harmonic transition-state theory on r2SCAN+rVV10//rev-vdW-DF2 gives the reaction MoCp2Cl2* → MoCpCl2* + (Cp)* on Mo(110) precovered with 9.1 CO per nm² (surface cell area 1.75 nm²) (remark: the same calculation in rev-vdW-DF2 missed its lab check on clean surfaces' barriers; the barrier may be far too high, as the path may not begin at the reactant's lowest pose; any barrier to entering the layer is left out; no saddle, and the path may rise further; may be too fast, as any rise to the separated fragments isn't counted) a log10 of the reaction probability per collision from the gas (300 °C, if the layer doesn't block it) of 0.0.

harmonic transition-state theory on RPBE//rev-vdW-DF2 predicts that (CH3)3CNH2* dissociating to CH3C(CH2)(CH3)NH2* + H* on Ru(0001) at 1.9 chd/nm² (1.59 nm² cell, chd: 1,3-cyclohexadiene) (remark: any barrier to entering the layer is left out; may be too fast, as any rise to the separated fragments isn't counted) has a log10 of the reaction probability per collision from the gas (300 °C, if the layer doesn't block it) of -15.1.